Simulation summary

compound & space group & method & intraband plasma frequency [eV] & vF,rms [×10⁵ m/s] & resistivity–mean free path product (ρλ) [×10⁻¹⁶ Ω m²] & minimum plasma frequency [eV] & largest intraband plasma frequency [eV] & ρλ along the most favorable axis [×10⁻¹⁶ Ω m²] \\
\hline
NbS₆Ti₂ & C2/m, No. 12 & r²SCAN+rVV10 & 2.76 & 4.09 & 27.8 & 1.15 & 3.56 & 17.9 \\
Re₂Sc₃Si₄ & C2/c, No. 15 & r2SCAN & 1.40 & 1.64 & 46.0 & 1.22 & 1.60 & 37.7 \\
AuSb₂Zr & Amm2, No. 38 & r2SCAN & 5.63 & 6.82 & 11.6 & 5.25 & 6.11 & 9.33 \\
Ag₂GeInSr & Imm2, No. 44 & r2SCAN & 4.55 & 6.98 & 18.5 & 3.67 & 5.49 & 14.7 \\
Cu₃Ga₄Mg₂ & Fmmm, No. 69 & r2SCAN & 5.88 & 7.58 & 12.0 & 5.72 & 6.02 & 11.2 \\
GaHZr & Pnma, No. 62 & r2SCAN & 2.97 & 5.62 & 33.4 & 2.52 & 3.30 & 29.8 \\
Au₂La₇Pt₂ & Imm2, No. 44 & r2SCAN & 1.89 & 2.09 & 31.0 & 1.60 & 2.29 & 21.8 \\
Ba₃Ni₂Sr & C2/m, No. 12 & r²SCAN+rVV10 & 1.38 & 2.18 & 62.6 & 1.13 & 1.52 & 47.7 \\
AuCu₃Ge₄La₂ & P4̄m2, No. 115 & r2SCAN & 3.95 & 5.81 & 19.5 & 3.52 & 4.15 & 17.2 \\
In₃Ir₂Nb₃ & P6̄2m, No. 189 & r2SCAN & 3.19 & 3.65 & 20.1 & 2.84 & 3.79 & 13.3 \\
Sc2RhPtGa4 & Amm2 & r2SCAN & 4.54 & 5.09 & 13.0 & 3.97 & 5.11 & 10.3 \\
Rh₆Sc₅Ti & Cmmm, No. 65 & r2SCAN & 4.16 & 4.58 & 14.3 & 3.89 & 4.47 & 12.6 \\